Computed values

Experiment gives MgS (Fm-3m) a formation enthalpy of -1.793 eV/atom (298.15 K). With r2SCAN, we obtain for magnesium monosulfide [No. 216] a formation energy of -1.65 eV per atom. Calculations on TaOsRb$_2$O$_6$ [No. 186] with r2SCAN yield a largest atomic moment of 1.25 μB, a magnetisation of 0.00 T and a lead of parallel spins over the best other order of -64.2 meV per magnetic atom. With r2SCAN+rVV10, we obtain for ordered PSe$_{0.5}$S$_{0.5}$ [No. 36] a formation energy of -0.07 eV per atom. Calculations on caesium tetrachlorogallate [No. 88] with PBE yield a formation energy of -1.57 eV per atom.